crystal, symmetry, system, theory, Eb of one added Kr atom [eV], V(host + one Kr atom) − V(host) [Å3], total magnetic moment of the cell with one extra Kr atom relative to the pristine cell [Bohr magnetons]
orthorhombic Hf5Ge4, "Pnma, orthorhombic", interstitial Kr atom (Kr(i)), r²SCAN, -8.71, 27.8, 0.00